Computed values

CoNi3 (space group P4/mmm); DFT-r2SCAN; formation energy from the elements: 0.0 eV atom⁻¹
CsAuS (space group Cmcm); GW (G0W0 from r²SCAN); computed minimum direct band gap: 3.69 eV; Z factor at the valence band edge: 0.77; quasiparticle weight at the conduction band minimum: 0.83; bandgap calculated with spin–orbit coupling (SOC): 3.29 eV; computed smallest same-k valence-to-conduction gap with SOC: 3.53 eV
Cd2SbAt (space group I-42d); r²SCAN+rVV10 shifted to the HSE06 gap; static index of refraction (electronic only): 2.87; electronic contribution to the dielectric constant: 8.22; n(589 nm): 3.30; Δn(λ → ∞): 0.072; optical anisotropy Δn (589 nm): 0.264; threshold energy for direct absorption of 1 per micrometer: 1.09 eV
NaPt3B (space group P6/mmm); DFT-r2SCAN; 5d orbital population per Pt atom (occupied states): 9.0; normalized first moment of the occupied Pt 5d projected density of states about E_F: -3.47 eV; 2p orbital population per B atom (occupied states): 2.5; normalized first moment of the occupied B 2p projected density of states about E_F: -5.46 eV